1. IrPdNi2Si4 (Pm), +1% biaxial strain in the (010) plane: PET-OMat-S (machine-learned potential) cell volume per atom 13.6 Å^3/atom